DFT results

1. InGaPBi (space group Cc): r2SCAN meta-GGA average of the 2 shortest interatomic distances from the In site 2.586 angstrom
2. In1 Na1 S1 Te1 (space group Cc): r2SCAN meta-GGA average of the 2 shortest interatomic distances from the In site 2.483 angstrom